{"compound": "(11-20)-oriented AgSnBi surface", "space_group": "R-3m", "system": "4.5 Å thin film", "method": "DFT-PBEsol", "work function φ [eV]": 4.30}
{"compound": "Au6AgIn3", "space_group": "P21/m", "system": "(001) surface, 10.1 Å film", "method": "DFT-r2SCAN", "work function φ [eV]": 4.30}
{"compound": "(10-11)-oriented In8GaSn6 surface", "space_group": "R-3", "system": "13.6 Å thin film", "method": "DFT (LDA)", "work function φ [eV]": 4.05}
{"compound": "(100)-oriented SrCuMnGe2 surface", "space_group": "I-4m2", "system": "4.2 Å thin film", "method": "HISS", "work function φ [eV]": 3.18}
{"compound": "(001)-oriented LaRhGe surface", "space_group": "C2/m", "system": "10.4 Å thin film", "method": "WC", "work function φ [eV]": 2.10}
{"compound": "(11-20)-oriented ordered Mg2PdGa0.5Al0.5 surface", "space_group": "P-6m2", "system": "10.9 Å thin film", "method": "DFT (LDA)", "work function φ [eV]": 4.38}
{"compound": "(100)-oriented ZrCoSi surface", "space_group": "Pnma", "system": "6.4 Å thin film", "method": "DFT-r2SCAN", "work function φ [eV]": 4.62}
{"compound": "CaZn2AlSi", "space_group": "I-4m2", "system": "(100) surface, 8.0 Å film", "method": "DFT-HSE06", "work function φ [eV]": 4.02}
{"compound": "Rh3Ni4", "system": "thin (001)-oriented layer, ~12 Å slab cut parallel to {100} of the cubic parent structure, with Co occupying the outermost Rh sites", "method": "HISS", "remark": "doubtful", "work function φ [eV]": 3.62}
{"compound": "(100)-oriented YPd2Ga surface", "space_group": "Pnma", "system": "7.3 Å thin film", "method": "DFT-r2SCAN", "work function φ [eV]": 4.30}
{"compound": "ScZrZn3", "system": "thin (010)-oriented layer, ~13 Å thick, indexed on the ordered crystal's axes, outermost Sc replaced by Lu", "method": "GAM", "work function φ [eV]": 2.73}
{"compound": "NbMoS4", "space_group": "Cm", "system": "two-dimensional (2D) nanosheet, thickness 1 layer", "method": "rev-vdW-DF2", "work function φ [eV]": 6.23}
{"compound": "TaPt2Si3", "system": "(010) film, about 9 Å thick (on the ordered crystal's own axes)", "method": "mBEEF", "work function φ [eV]": 4.16}
{"compound": "Mg4Pt2GaGe", "system": "thin (11-20)-oriented layer, thickness t ≈ 11 Å (ordered-cell indices)", "method": "DFT-HSE06", "work function φ [eV]": 4.26}
{"compound": "(100)-oriented SrIr2SnSb surface", "space_group": "P4/nmm", "system": "4.4 Å thin film", "method": "DFT-r2SCAN", "work function φ [eV]": 3.70}
{"compound": "BaFe2Se4", "space_group": "I4/m", "system": "(100) surface, 7.7 Å film", "method": "MVS", "remark": "doubtful", "work function φ [eV]": 5.76}